Simulation summary

Formula  Space group  System  Functional  Remark  Result
Al₂BPAs₂  P3m1, No. 156  at 9 GPa  PET-MAD-S 1.6 (machine-learned potential)  -  volume 17.5 Å³/atom
Sc₂TiS₄  Cmmm, No. 65  -  PBEsol  without LO-TO splitting  highest optical phonon frequency at Γ 375 cm-1